{"compound": "Sr2CaAl", "space_group": "P4mm", "method": "r²SCAN", "logarithmic volume derivative of the magnetic moment": -0.17, "bulk modulus (K) [GPa]": 19.8}